Within DFT (r2SCAN), monoclinic Ti2WCo3Al2Ge (Pm) (remark: doubtful: the cell and its end members may not have kept one structure) is found to have a formation energy referenced to the Amm2 phases of Ti2WCo3Ge3 and Ti2WCo3Al3 of -8.262 meV per atom.